First-principles data

compound & method & remark & E_seg relative to the most stable bulk Rh site (negative = bound) [eV] \\
\hline
P diffusion along the Σ9 (221)[1-10] symmetric tilt grain boundary in fcc Rh & PBEsol & the same calculation in r2SCAN missed its lab check & -1.64 \\